the gas-phase insertion TiCpCl3 + SiCl2 → Ti(SiCl3)CpCl2 | r²SCAN-D4//ωB97X-D3(BJ) (remark: the same calculation in ωB97M-V missed its lab check on transition metals' reaction enthalpies) | ΔH of reaction at 298 K -118.2 kJ/mol
the gas-phase protolysis WOF4 + HCOOH → WO(HCOO)F3 + HF | ωB97M-V//ωB97X-D3(BJ) (remark: this method missed its lab check on transition metals' reaction enthalpies) | ΔH of reaction at 298 K 14.7 kJ/mol | reaction Gibbs free energy (T = 100 °C, p = 1 bar) 23.7 kJ/mol | reaction Gibbs free energy (T = 200 °C, p = 1 bar) 25.8 kJ/mol | reaction Gibbs free energy (T = 300 °C, p = 1 bar) 27.7 kJ/mol | reaction Gibbs free energy (T = 400 °C, p = 1 bar) 29.5 kJ/mol
the gas-phase reaction [CH3][N]1[SiH]2[N]([CH3])[C]12[CH3] → [CH3][N]1[Si]2[N]([CH3])[C]12[CH3] + H | RPBE//PBE0-D3(BJ) (remark: not checked against measurements) | molar reaction enthalpy at 298 K 277.7 kJ/mol
gas-phase reaction Ti(CH3CH(CH3)O)4 → Ti(CH3CH(CH3)O)3 + CH3CH(CH3)O | ωB97M-V//PBE0-D3(BJ) (remark: not checked against measurements) | molar reaction enthalpy at 298 K 390.0 kJ/mol
gas-phase reaction TaCl5 + HF → TaFCl4 + HCl | CCSD(T)//PBE0-D3(BJ) | enthalpy change of the reaction at 298 K -32.4 kJ/mol
gas-phase reaction ZrCpCl3 → ZrCl3 + Cp | optB88-vdW//PBE0-D3(BJ) (remark: not checked against measurements) | molar reaction enthalpy at 298 K 398.4 kJ/mol
exchange reaction GeCl$_4$(g) + SiH$_2$I$_2$(g) → GeCl$_3$I(g) + SiH$_2$ClI(g) | ωB97M-V//ωB97X-D3(BJ) (remark: not checked against measurements) | ΔH of reaction at 298 K -21.9 kJ/mol | reaction Gibbs free energy (T = 100 °C, p = 1 bar) -28.4 kJ/mol | reaction Gibbs free energy (T = 200 °C, p = 1 bar) -30.0 kJ/mol | reaction Gibbs free energy (T = 300 °C, p = 1 bar) -31.6 kJ/mol | reaction Gibbs free energy (T = 400 °C, p = 1 bar) -33.2 kJ/mol
gas-phase reaction MoCpEt(CO)3 + H2 → MoCpH(CO)3 + C2H6 | ωB97M-V//PBE0-D3(BJ) (remark: not checked against measurements) | enthalpy change of the reaction at 298 K -95.6 kJ/mol | reaction Gibbs free energy at 298 K and 1 bar -111 kJ/mol | reaction Gibbs free energy at 500 K and 1 bar -121 kJ/mol | reaction Gibbs free energy at 700 K and 1 bar -129 kJ/mol
gas-phase reaction SnEt4 → SnHEt3 + C2H4 | ωB97M(2)//PBE0-D3(BJ) (remark: not checked against measurements) | enthalpy change of the reaction at 298 K 109.6 kJ/mol
gas-phase abstraction Pt(MeCp)(CH3)3 + CH3 → Pt(MeCp)(CH2)(CH3)2 + CH4 | PBE0-D3(BJ)//ωB97X-D3(BJ) (remark: the same calculation in ωB97M-V missed its lab check on transition metals' reaction enthalpies) | ΔH of reaction at 298 K -24.2 kJ/mol
exchange reaction ScCl$_3$(g) + AlH(CH$_3$)$_2$(g) → ScHCl$_2$(g) + Al(CH$_3$)$_2$Cl(g) | PW6B95-D3(BJ)//ωB97X-D3(BJ) (remark: not checked against measurements) | ΔH of reaction at 298 K 49.5 kJ/mol
gas-phase reaction Ge(NEtMe)4 + H2S → Ge(NEtMe)3(SH) + HNEtMe | ωB97M(2)//PBE0-D3(BJ) (remark: not checked against measurements) | enthalpy change of the reaction at 298 K -29.4 kJ/mol
the gas-phase reaction AsH2(OiPr) → AsH3 + Me2CO | PBE0-D3(BJ) (remark: not checked against measurements) | enthalpy change of the reaction at 298 K 25.2 kJ/mol | entropy change of the reaction at 298 K and 1 bar 160 J/(mol K)
the gas-phase abstraction HfI4 + SiH3 → HfI3 + SiH3I | PBE0-D3(BJ)//ωB97X-D3(BJ) (remark: the same calculation in ωB97M-V missed its lab check on transition metals' reaction enthalpies; strong spin-orbit coupling is left out) | ΔH of reaction at 298 K 43.8 kJ/mol
the gas-phase oxidative addition RhCp + CH4 → RhH(CH3)Cp | ωB97M-V//ωB97X-D3(BJ) (remark: this method missed its lab check on transition metals' reaction enthalpies) | ΔH of reaction at 298 K -41.5 kJ/mol | reaction Gibbs free energy (T = 100 °C, p = 1 bar) 8.1 kJ/mol | reaction Gibbs free energy (T = 200 °C, p = 1 bar) 21.7 kJ/mol | reaction Gibbs free energy (T = 300 °C, p = 1 bar) 35.0 kJ/mol | reaction Gibbs free energy (T = 400 °C, p = 1 bar) 48.0 kJ/mol
gas-phase reaction AlH2(Me-amd) → AlH(CH3NC(CH2)NCH3) + H2, Me-amd: N,N'-dimethylacetamidinate | r²SCAN+rVV10//PBE0-D3(BJ) (remark: the same calculation in ωB97M-V missed its lab check) | molar reaction enthalpy at 298 K 157.8 kJ/mol
gas-phase reaction Al(dmap)(CH3)2 → Al(CH3N(CH2)CH2CH(CH3)O)(CH3) + CH4, dmap: 1-dimethylamino-2-propoxide | ωB97M(2)//PBE0-D3(BJ) (remark: not checked against measurements) | molar reaction enthalpy at 298 K 101.7 kJ/mol
gas-phase reaction V(NHMe)4 → VH(NHMe)3 + HN=CH2 | PBE0-D3(BJ) (remark: not checked against measurements) | enthalpy change of the reaction at 298 K 214.3 kJ/mol | entropy change of the reaction at 298 K and 1 bar 188 J/(mol K)
gas-phase reaction MoOCl2 → MoOCl + Cl | optB88-vdW//PBE0-D3(BJ) | molar reaction enthalpy at 298 K 436.4 kJ/mol
silyl-transfer reaction MoCl$_4$ + Si$_2$H$_6$ → Mo(SiH$_3$)Cl$_3$ + SiH$_3$Cl in the gas phase | CCSD(T)//ωB97X-D3(BJ) (remark: not checked against measurements) | ΔH of reaction at 298 K -15.5 kJ/mol
the gas-phase reaction Ge(NMe2)4 + NH3 → Ge(NH2)(NMe2)3 + HNMe2 | ωB97M-V//PBE0-D3(BJ) (remark: not checked against measurements) | enthalpy change of the reaction at 298 K 5.0 kJ/mol | reaction Gibbs free energy at 298 K and 1 bar -7 kJ/mol | reaction Gibbs free energy at 500 K and 1 bar -16 kJ/mol | reaction Gibbs free energy at 700 K and 1 bar -25 kJ/mol
the gas-phase reaction ZrCp2Me2 + NH3 → ZrCpMe2(NH2) + CpH | ωB97M-V//PBE0-D3(BJ) (remark: not checked against measurements) | enthalpy change of the reaction at 298 K 110.9 kJ/mol | reaction Gibbs free energy at 298 K and 1 bar 93 kJ/mol | reaction Gibbs free energy at 500 K and 1 bar 81 kJ/mol | reaction Gibbs free energy at 700 K and 1 bar 69 kJ/mol
the gas-phase reaction SiHBr3 → SiHBr2 + Br | optB88-vdW//PBE0-D3(BJ) (remark: not checked against measurements) | molar reaction enthalpy at 298 K 356.8 kJ/mol
the gas-phase oxidative addition Rh(acac)(CO) + SiH4 → RhH(SiH3)(acac)(CO), acac: acetylacetonate | PBE0-D3(BJ)//ωB97X-D3(BJ) (remark: the same calculation in ωB97M-V missed its lab check on transition metals' reaction enthalpies; the bond is only partly broken in the product) | ΔH of reaction at 298 K -167.9 kJ/mol